First-principles data

L12 Fe₃Pd by DFT-LDA → density of electronic states g(E) within roughly 0.2 eV on either side of the Fermi level 1.277 states/eV per atom, spin polarisation in the vicinity of the Fermi level -35.17 %, largest local magnetic moment (spin contribution) 2.524 μ_B
IrCuAl intermetallic (Pmmm, #47) by r2SCAN meta-GGA → density of electronic states g(E) within roughly 0.2 eV on either side of the Fermi level 0.650 states/eV per atom
AuAg intermetallic (P6̄m2, #187) by vdW-DF → density of electronic states g(E) within roughly 0.2 eV on either side of the Fermi level 0.283 states/eV per atom
Zr₃Mo₃GaSn intermetallic (R3, #146), at a pressure of 12 GPa by RPBE → density of electronic states g(E) within roughly 0.2 eV on either side of the Fermi level 1.035 states/eV per atom
MnCoTe2 (Pmma), -1% biaxial strain in the (001) plane by AM05 → density of electronic states g(E) within roughly 0.2 eV on either side of the Fermi level 0.880 states/eV per atom, spin polarisation in the vicinity of the Fermi level 0.01 %, largest local magnetic moment (spin contribution) 2.667 μ_B
iron gallium arsenide Fe₆GaAs (P6̄m2, #187), spin-unpolarized by DFT (PBE) → density of electronic states g(E) within roughly 0.2 eV on either side of the Fermi level 2.489 states/eV per atom, relative energy vs. the run started from ferromagnetic order 316.6 meV per Fe atom
La₂CdSn intermetallic (Amm2, #38) by r2SCAN meta-GGA → density of electronic states g(E) within roughly 0.2 eV on either side of the Fermi level 1.158 states/eV per atom, ⟨vF⟩ 1.860 10⁵ m/s
titanium niobium aluminum carbide TiNb₃Al₂C₂ (P3m1, #156), (0001) in-plane biaxial strain of -1.2% by DFT-LDA → density of electronic states g(E) within roughly 0.2 eV on either side of the Fermi level 0.352 states/eV per atom
Fe2Pd (I4/mmm) by DFT (PBE) → density of electronic states g(E) within roughly 0.2 eV on either side of the Fermi level 0.803 states/eV per atom, ⟨vF⟩ 3.540 10⁵ m/s, spin polarisation in the vicinity of the Fermi level -61.13 %, largest local magnetic moment (spin contribution) 2.761 μ_B
Hf₄CN₃ (C2/m, #12) by r2SCAN meta-GGA → density of electronic states g(E) within roughly 0.2 eV on either side of the Fermi level 0.259 states/eV per atom
Cu₂AuIn intermetallic (F4̄3m, #216), at a pressure of 12 GPa by PBEsol+D3(BJ) → density of electronic states g(E) within roughly 0.2 eV on either side of the Fermi level 0.244 states/eV per atom, ⟨vF⟩ 13.31 10⁵ m/s
GaVSn₂ intermetallic (R3m, #160) by DFT-LDA → density of electronic states g(E) within roughly 0.2 eV on either side of the Fermi level 0.900 states/eV per atom, ⟨vF⟩ 3.571 10⁵ m/s